First-principles data

| Crystal | Space group | Functional | Remark | Result |
|---|---|---|---|---|
| GeLa3 | #139 | DFT (PBEsol) | - | mass density 7.372 g/cc; mean NN distance 3.340 Å; cell parameter a 4.724 Å; c 9.878 Å; mean bond length between the Ge site and its 12 nearest neighbours 3.392 Å |
| Al2N5Sc2Y | #8 | HSE06 hybrid DFT | - | theoretical electronic band gap 1.60 eV |
| Mg3Sr3As4P2 | P-62m | TASK | doubtful | density of electronic states g(E) within roughly 0.4 eV on either side of the Fermi level 0.063 states/eV per atom |
| As2PdPtSr2 | #7 | DFT-LDA | - | theoretical electronic band gap 0.00 eV |